First-principles data

Calculations on cobalt aluminide [No. 221] (in shear on (110) along [001], other stresses relaxed) with DFT (r2SCAN) (remark: run without spin, though a magnetic state lies lower at the highest stress) yield a shortest Co-Al distance (among the unstrained crystal's neighbours, at the highest stress) of 2.3 Å, a longest Co-Al distance (among the unstrained crystal's neighbours, at the highest stress) of 2.90 Å, a shortest Co-Co distance (among the unstrained crystal's neighbours, at the highest stress) of 2.78 Å, a longest Co-Co distance (among the unstrained crystal's neighbours, at the highest stress) of 2.97 Å, a shortest Al-Al distance (among the unstrained crystal's neighbours, at the highest stress) of 2.78 Å and a longest Al-Al distance (among the unstrained crystal's neighbours, at the highest stress) of 2.97 Å.
Calculations on Co substituting for Al at the Σ11 (113)[1-10] symmetric tilt grain boundary in L12 Al3Sc (1.81 solute atoms per nm²) with DFT (r2SCAN) (remark: the solute's site lies off the boundary plane) yield a shortest Co-Al distance of 2.59 Å, a shortest Co-Sc distance of 2.84 Å, a Bader charge of the Co solute of -1.02 e and an expansion normal to the boundary, relative to the clean one of -0.08 Å.